Calculated properties

r²SCAN gives CoBC4N4 (space group C2/c) a high-frequency dielectric constant ε∞ of 9.06, a min. optical phonon freq. (Γ point) of 90 cm⁻¹ and a wavenumber of the highest vibrational mode at the Brillouin zone center with TO–LO splitting of 2259 cm⁻¹.